DFT results

## Co6Mn [C2/m]
SevenNet-l3i5 (machine-learned potential) results
minimum optical phonon frequency ω_min at the Γ point (imaginary modes negative): 97.29 1/cm